According to LAK, BaCrSb₂ [I4/mmm] has a magnetization M of 0.0 μ_B/atom.